Calculations on a (100)-oriented MoCo₂Pt surface (space group I4̄m2, no. 119) (5.5 Å thick film) with HSE06 yield a magnetization M of 1.02 Bohr magnetons per atom. With HSE06, we obtain for the (010) surface of ZrMnP (space group Pnma) (5.4 Å film) a magnetization M of 1.04 Bohr magnetons per atom. Calculations on a (101̄0)-oriented Sc₂Mn₃Ge surface (space group P6₃/mmc, no. 194) (12.7 Å thick film) with HSE06 yield a magnetization M of 1.57 Bohr magnetons per atom. Calculations on a (110)-oriented Hf₄MnFe₃ surface (space group P4/mmm, no. 123) (11.0 Å thick film) with LDA yield a magnetization M of 0.30 Bohr magnetons per atom. Calculations on a (001) slab of RaCrS₂ (film thickness ~9 Å, plane indexed on the ordered lattice, O replacing the outermost S atoms) with HSE06 yield a magnetization M of 1.00 Bohr magnetons per atom. With HSE06, we obtain for IrCo4Ni3 (space group P3m1) (remark: doubtful: the cells may be in different spin or electronic states, so their differences needn't come from the stated change) a magnetization M of 1.36 Bohr magnetons per atom. With PBEsol, we obtain for a (101̄0)-oriented GdCuCd surface (space group P6̄2m, no. 189) (12.8 Å thick film) a magnetization M of 2.46 Bohr magnetons per atom. With vdW-DF, we obtain for a (110)-oriented IrCoCuAl surface (space group F4̄3m, no. 216) (4.1 Å thick film) a magnetization M of 0.45 Bohr magnetons per atom. Calculations on MnFeCo₃Ni₃ (space group C2/m, no. 12) with PBEsol yield a magnetization M of 1.37 Bohr magnetons per atom. Calculations on a (010)-oriented MgMnF₄ surface (space group C2/c, no. 15) (10.8 Å thick film) with WC yield a magnetization M of 0.83 Bohr magnetons per atom. With r2SCAN, we obtain for a (010) slab of MnCr₂TaO₈ (slab thickness of about 10 Å, surface indexed in the ordered cell) (remark: not the ground state) a magnetization M of 0.67 Bohr magnetons per atom. With MS1, we obtain for CrBO4 (space group I-4) a magnetization M of 0.17 Bohr magnetons per atom. With PBEsol, we obtain for ZrNiPt₇ (space group Fmm2, no. 42) a magnetization M of 0.06 Bohr magnetons per atom. With N12, we obtain for a (100) film of CuNb2O6 (about 11 Å thick (on the ordered crystal's own axes), with Se for the outermost O) a magnetization M of 0.02 Bohr magnetons per atom. With PBEsol, we obtain for a (110)-oriented Ag₂PdCoF₆ surface (space group P1̄, no. 2) (9.6 Å thick film) a magnetization M of 0.30 Bohr magnetons per atom. With r²SCAN+rVV10, we obtain for FeCo₄ (space group I4/m, no. 87) a magnetization M of 2.11 Bohr magnetons per atom. Experiment gives Fe0.2Co0.8 (alloy) a saturation moment per atom of 1.95 μB. With HSE06, we obtain for WMnNi2 (space group I4/mmm) a magnetization M of 0.61 Bohr magnetons per atom. With PBEsol, we obtain for a (110)-oriented Co₂GaGe surface (space group Fm3̄m, no. 225) (6.1 Å thick film) a magnetization M of 0.02 Bohr magnetons per atom. With r2SCAN, we obtain for a (001)-oriented Ti₂V₂C₃ surface (space group C2/m, no. 12) (14.8 Å thick film) a magnetization M of 0.12 Bohr magnetons per atom. Calculations on a (100)-oriented ErSF surface (space group P4/nmm, no. 129) (3.7 Å thick film) with v2-sregTM (remark: not the ground state) yield a magnetization M of 1.00 Bohr magnetons per atom. Calculations on the (100) surface of CaMnF6 (space group C2/m) (11.7 Å film) with HSE06 yield a magnetization M of 0.38 Bohr magnetons per atom. With r2SCAN, we obtain for a (010)-oriented TiMn₂Pt₃ surface (space group Cmmm, no. 65) (17.7 Å thick film) (remark: not the ground state; doubtful) a magnetization M of 1.33 Bohr magnetons per atom. Calculations on a (110)-oriented Mg₂Cr₂O₇ surface (space group C2/m, no. 12) (14.8 Å thick film) with PBEsol yield a magnetization M of 0.18 Bohr magnetons per atom. With HISS, we obtain for K₂PuCl₆ (space group C2/m, no. 12) a magnetization M of 0.44 Bohr magnetons per atom. With r2SCAN, we obtain for Mn2Co3NiAu2N (space group Fmm2) a magnetization M of 1.33 Bohr magnetons per atom. Calculations on a (0001)-oriented Co₃PtNi₃ surface (space group P6₃/m, no. 176) (8.2 Å thick film) with PBEsol yield a magnetization M of 1.11 Bohr magnetons per atom. With PBEsol, we obtain for a (010)-oriented RuIrCo₄ surface (space group Amm2, no. 38) (3.9 Å thick film) a magnetization M of 1.29 Bohr magnetons per atom. Calculations on a (001)-oriented Fe₄PdNi₇ surface (space group P1̄, no. 2) (18.4 Å thick film) with WC yield a magnetization M of 1.37 Bohr magnetons per atom. With BEEF-vdW, we obtain for a (010)-oriented TaCo₆Al₅ surface (space group Cmmm, no. 65) (18.3 Å thick film) a magnetization M of 0.10 Bohr magnetons per atom. With r²SCAN+rVV10, we obtain for the (100) surface of Co4Ni5 (space group I4/mmm) (7.4 Å film) a magnetization M of 1.27 Bohr magnetons per atom. Calculations on a (110)-oriented WFe₂Al surface (space group P4/mmm, no. 123) (4.0 Å thick film) with PBEsol yield a magnetization M of 0.19 Bohr magnetons per atom. Calculations on a (101̄0)-oriented Fe₅Sn surface (space group P3̄m1, no. 164) (7.1 Å thick film) with r2SCAN yield a magnetization M of 2.32 Bohr magnetons per atom.